DFT results

Sc2Ti2SiGe (Imma) by HSE06 → atomic volume 18.2 Å^3/atom
ordered Mg$_{0.75}$Cd$_{0.125}$Zn$_{0.125}$ (No. 139) by PBEsol → bulk modulus K 43 GPa
intermetallic Mn$_2$FeSn (No. 216) by r2SCAN (remark: without LO-TO splitting) → highest-frequency Γ mode without LO–TO splitting 171 1/cm
intermetallic ZnSc$_2$In (No. 47) by HSE12s → atomic volume 20.7 Å^3/atom